crystal & symmetry & case & method & remark & result \\
\hline
monoclinic hafnium oxide & - & tungsten in an interstitial position, μ$_{tot}$(q = -3) = 1 μB, μ$_{tot}$(q = -4) = 0 μB & DD-r²SCAN & one charge is never the lowest (negative U); such barriers missed their lab check, and real ones can be far lower & classical e⁻ capture barrier (CCD curve crossing, q$_{initial}$ = -3) 0.11 eV; Marcus barrier for electron capture in charge state -3 0.04 eV \\
initially bare Au(100), after adsorbing 5.9 Cl per nm² & - & reaction HCl(g) → Cl(surface) + 1/2 H2(g), 1.34 nm² cell & rev-vdW-DF2//r²SCAN+rVV10 & r2SCAN+rVV10 missed its lab check & avg. reaction energy, zero to current coverage -0.37 eV \\
vacancy-containing HfO$_{2}$, antipolar o-phase (Pbca), 3.12% of O lattice sites unoccupied without compensation & - & epitaxially constrained to the polar phase's 0% biaxially strained (111) plane, in its own most stable orientation, Hf$_{32}$O$_{62}$ cell & HSE06 on r²SCAN+rVV10 geometries & not checked against measurements & HOMO energy relative to the polar Pca2_1 film, anion-aligned -0.02 eV; E$_{CBM}$ − E$_{CBM}$(polar Pca21 film), aligned at the anions 0.07 eV \\
α-cristobalite SiO$_{2}$(101) surface with 4.9 single silanol groups per nm² & - & band of the Hf-O stretch of OH bonded to Hf (the highest in wavenumber of 3 such; one mode per cell) at the reacting site after the step O-Hf(C5H5)(OH)2* + H2O → O-Hf(OH)3* + CpH (earlier: HfCp(NMe2)3 binds at O-H and loses NMe2 as HNMe2, then H2O replaces the grafted group's NMe2 with OH, releasing HNMe2 (twice)), slab model with a cell area of 1.6 nm² & PBEsol & not checked against measurements; the product may have lower forms; less sure, as it couples to atoms that were held & IR intensity per cell from the dynamic dipole normal to the surface 11 km/mol \\
4H-silicon carbide & - & chlorine-aluminum pair (Cl$_{\mathrm{C}}$–Al$_{\mathrm{Si}}$), 4H polytype, charge -1, spin 1/2, on the hexagonal site of C and the quasi-cubic site of Si, about C1 symmetry, nucleus: C with 4 Si at 1.88 to 1.89 Å, 4.39 Å from the atom with the most spin, mean of 2 alike & r²SCAN on HSE06 geometries & - & atomic spin population (Voronoi partitioning) 0.015 electrons \\
aqueous-phase oxidation of the Ge-Ge bond of Ge(GeH$_{3}$)(SiH$_{3}$)(OH)-GeH$_{3}$ (SiGe cluster model) by PAA & - & 3 additional explicit water molecules, 1 M etchant, single-step oxidation & r²SCAN-D4/SMD//B3LYP-D4 & this method missed its lab check; the change with temperature is unreliable; another saddle is lower in this method; ωB97M-V's barriers for Ge and SiGe are far above those from measured etch rates & log₁₀(k$_{TST}$/s⁻¹) per bond (80 °C, [etchant] = 1 M) -0.5 \\
Al(CH$_{3}$)$_{3}$ on Cl/Mo(110) at an Cl precoverage of 8.0 atoms/nm² & - & periodic surface cell of 1.12 square nanometres & RPBE//rev-vdW-DF2 & a rough estimate, and no saddle; the path's top lies elsewhere & E$_{barrier}$ for adlayer penetration, from the gas phase 1.98 eV \\
baddeleyite (zirconia) & - & tantalum-silicon pair (Ta$_{\mathrm{Zr}}$–Si$_{\mathrm{Zr}}$), charge 0, spin 1/2, about C1 symmetry, nucleus: O with 1 Si at 1.67 Å and 2 Zr at 2.12 to 2.20 Å, 1.67 Å from the atom with the most spin & HSE06 & this charge is never the stable one & PAW-sphere p spin population of the atom 0.041 electrons \\
clean In$_{2}$O$_{3}$(111) (bixbyite, space group Ia-3) & - & C atom (bonded to O and 2 C, and to O of the surface) of intact adsorbed acetylacetone (enol), θ = 0.56 nm⁻² & r²SCAN on r²SCAN+rVV10 geometries & at best metastable, as a reacted form is lower & Bader charge on C in the ground state 0.90 e; Bader charge on core-ionised C, counting the hole's positive charge -0.16 e; ΔN$_{Bader}$ of the adsorbate (core-hole state minus ground state, overestimates charge transfer) 0.63 \\
H loss from adsorbed HCOOH to give HCOO* and H* on Ir(211) after preadsorption of 1.6 C5H5 per nm² & - & periodic surface cell of 1.82 square nanometres & optB88-vdW//rev-vdW-DF2 & the same calculation in rev-vdW-DF2 missed its lab check on clean surfaces' barriers & activation energy from the adsorbed reactant 0.14 eV; reverse activation barrier from the separately adsorbed products 1.34 eV \\
bare zinc-blende ZnS(110) & - & etch step Cl2(g) → Cl (on 1 S) + Cl (on 1 Zn) (Cl2 breaking its Cl-Cl bond), 1.22 nm² cell & r²SCAN+rVV10 & not checked against measurements; no saddle was found; the barrier from the intact adsorbed state is unknown & activation energy referenced to the starting configuration of the path 0.00 eV \\
alpha-alumina & - & gallium-carbon pair (Ga$_{\mathrm{Al}}$–C$_{\mathrm{Al}}$), charge +3, spin 1, about C1 symmetry, nucleus: O with 4 Al at 1.89 to 2.05 Å, 4.49 Å from the atom with the most spin & r²SCAN on HSE06 geometries & - & quadrupolar coupling constant χ of oxygen-17 -2.29 MHz; atomic spin population (Voronoi partitioning) 0.239 electrons \\
surface-hydroxylated anatase TiO$_{2}$(001) (4.7 OH_t/nm²) & - & Br atom (no bond to the surface; accepting 2 H bonds from O) of reacted HBr (split into Br (with no bond to the surface) and H (on O)), θ = 0.78 nm⁻² & HSE06 ΔSCF on r²SCAN+rVV10 geometries & not checked against measurements; the real surface's full reconstruction is left out; other products may be lower & Br 3d5/2 binding energy shift relative to Br bonded to H in gas-phase HBr -4.58 eV \\
adatom-reconstructed clean Ge(111)-2×2 & - & reaction PH2C(CH3)3(g) → PH2* + C(CH3)3* (dissociative adsorption; PH2 goes to the Ge rest atom and C(CH3)3 to the Ge adatom) at an adatom and the nearest rest atom (bare Ge and bare Ge), 1.66 nm² simulation cell & RPBE//r²SCAN+rVV10 & not checked against measurements & adsorption energy before reaction (negative if bound) 0.19 eV \\
InAs:Zr (F-43m, N_Zr = 5.6×10²⁰ cm⁻³, 3.12% of In sites) & - & periodic array of neutral dopants, at the undoped r2SCAN+rVV10 lattice, site symmetry 222, no spin-orbit coupling & TASK on r²SCAN geometries & not checked against measurements; another form is close in energy, and other methods may prefer it; dopant states pin the Fermi level, so the carrier count is an estimate & Fermi level relative to the conduction band minimum in the rigid-band model of the undoped host with the same number of electrons 0.484 eV; Fermi-level DOS of the undoped crystal in the rigid-band approximation (RBA) at the same electron density n 1.4e+20 per eV per cm³ \\
reduced-density amorphous InGaZnO$_{4}$ (ρ = 5.53 g cm⁻³) & - & O atom (neighbours In at 2.04 Å (which has 4 O), In at 2.13 Å (5 O), In at 2.16 Å (6 O)), quenched, defect-free, sample ID 7, 1 eV broadening applied, energy calibrant: measured ZnO peak & r²SCAN with half a core hole & such values missed their lab check; a learned potential made the glass & O K-edge absorption threshold (taken at a cross-section of 0.25 Mb) 530.55 eV; center of gravity of the O K-edge absorption from 528 to 548 eV 538.34 eV; O K-edge XAS peak position (1st of 6 peaks) 531.9 eV; O K-edge absorption peak energy (2nd of 6 peaks) 534.1 eV; O K-edge XANES peak position (peak 3 of 6) 536.8 eV; position of the 4th of 6 absorption peaks at the O K edge 539.1 eV \\
polar Pca2₁ Hf$_{0.5}$Zr$_{0.5}$O$_{2}$ containing Mg on 6.25% of cation sites together with compensating O-site vacancies on 3.12% of O sites & - & uniform switching through the tetragonal structure, (111) film, ε$_{biax}$ = +2%, one quasirandom Hf$_{15}$Zr$_{15}$Mg$_{2}$O$_{62}$ cell & LDA & the same calculation in r2SCAN+rVV10 missed its lab check; the tetragonal structure is distorted; real films switch at far lower fields & E$_{c}$,int from the path's maximum slope, forward direction 7.0 MV/cm; intrinsic coercive field for backward switching, from the steepest slope of the energy path 9.5 MV/cm \\
amorphous InGaZnO_x (In/Ga/Zn molar ratio 2/3/1) & - & O atom (bonded to 1 In and 2 Ga; 3.46 Å from the defect) at an O vacancy (charge +2; the missing O was bonded to 1 In and 2 Ga; nearest metals In at 2.0 Å, Ga at 2.3 Å, Ga at 2.5 Å, Ga at 3.5 Å and Ga at 3.7 Å) & LAK on r²SCAN geometries & such values missed their lab check; a learned potential made the glass; includes a lasting rearrangement of the glass & ¹⁷O QCC (C_Q) 4.20 MHz \\
TiO$_{2}$-terminated (001) face of tetragonal SrTiO$_{3}$, bare to begin with, after each of 0.8 O per nm² is replaced by 2 Cl & - & reaction O(surface) + 2 HCl(g) → 2 Cl(surface) + H2O(g), in-plane supercell area: 1.21 nm2 & rev-vdW-DF2//r²SCAN+rVV10 & not checked against measurements & avg. reaction energy, zero to current coverage -1.89 eV \\
breaking of the Si–O bond by aqueous H$_{3}$PO$_{4}$ in a Si(OSiH$_{3}$)$_{2}$(NH$_{2}$)-OSiH$_{3}$ cluster representing silicon oxynitride & - & extra explicit waters: 3, etchant: 1 M, mechanism: associative & r²SCAN-D4/SMD//B3LYP-D4 & this method missed its lab check & Gibbs free energy of the intermediate (adduct) relative to the separated reactants at 25 °C -25.7 kJ mol⁻¹ \\
the reaction cyclo[C(CHCHO)CHCHCHCH]* → cyclo[C(CHCO)CHCHCHCH]* + H* on Rh(100) & - & - & r²SCAN+rVV10//rev-vdW-DF2 & the same calculation in rev-vdW-DF2 missed its lab check & activation energy from the adsorbed reactant 0.54 eV; transition-state energy referenced to the vapour-phase reactant -5.06 eV \\
freestanding (101)-oriented tetragonal Hf$_{0.5}$Zr$_{0.5}$O$_{2}$ (P42/nmc) thin film with a thickness of 6 cation layers & - & Miller indices w.r.t. a = 3.6, b = 3.6, c = 5.2 Å, alternating Hf/Zr planes, clean, 1 V_O and 2 Sm_Hf per 45 Å², dopants in the outermost cation plane & LDA on r²SCAN+rVV10 geometries & the same calculation in r2SCAN+rVV10 missed its lab check; the doped film is only metastable; the doped film is only metastable with the dopants in the middle; includes a rearrangement of a face with the dopants in the middle & energy of segregation from the centre of the film (negative if favourable) -0.775 eV per Sm \\
zinc-blende CdTe & F-43m & Ir on Cd's site & HSE06 & - & lowest thermodynamically stable charge state -1 e \\
a single Ga adatom on Si(111), with one H on each top Si atom & - & - & transition-state theory on rev-vdW-DF2 with r²SCAN+rVV10's prefactor & the same calculation in r2SCAN+rVV10 missed its lab check on barriers; only a scale, as the barrier is under 3 kT & surface-diffusion hop rate per path, lowest-barrier direction, 100 °C 1.2e+11 s⁻¹; surface-diffusion hop rate per path, lowest-barrier direction, 250 °C 2.5e+11 s⁻¹; surface-diffusion hop rate per path, lowest-barrier direction, 400 °C 3.9e+11 s⁻¹ \\